Calculated properties

| Compound | Space group | System | Functional | Result |
|---|---|---|---|---|
| 4H-silicon carbide | P6$_3$mc, no. 186 | complex formed by a vanadium-for-Si substitution and a Sc-for-Si substitution, 4H polytype, charge state +1, S = 1/2, both on quasi-cubic Si sites, approximately C1 symmetry | r²SCAN on HSE06 geometries | total spin population on the C atoms 0.88 electrons; total spin population on the Sc atoms 0.10 electrons; total spin population on the Si atoms 0.03 electrons; total spin population on the V atoms -0.01 electrons |
| carbon | Fd-3m, no. 227 | Na$_\text{C}$, q = -1, S = 1, near-C2v point group | DD-PBE0 on HSE06 geometries | total spin population on the C atoms 1.90 electrons; total spin population on the Na atoms 0.10 electrons |